First-principles data

Within DFT (PBEsol), ZnSc4As4S (R3m, no. 160) is found to have a mh* (harmonic average over directions) of 2.021 m0.
Within DFT (LDA), Mg4HgPbSe4Te2 (Cm) (+3% biaxial strain in the (010) plane, other dimensions held) is found to have a mh* (harmonic average over directions) of 0.844 m0.